First-principles data

When FeCo5 [Cmmm, #65] is calculated with DFT (r2SCAN), the formation energy is 0.0 eV per atom. We ran SevenNet-l3i5 (machine-learned potential) on CdAuGa [Pnma, #62] and found that its formation energy is -0.2 eV per atom.